Calculated properties

Compound & Symmetry & System & Functional & Theoretical energy band gap [eV] \\
\hline
rhombohedral Mg$_2$SeTe (11-20) & No. 160 & 19.7 Å slab & HSE12 & 3.18 \\